Simulation summary

With PBEsol, we obtain for Nb6PbS16 (space group Amm2) (at 2 GPa) a mean atomic volume of 21 Å^3/atom.
With HSE06+D3, we obtain for C2Cl16Si6 (space group P-1) (at 3 GPa) a computed E_g of 5.8 eV.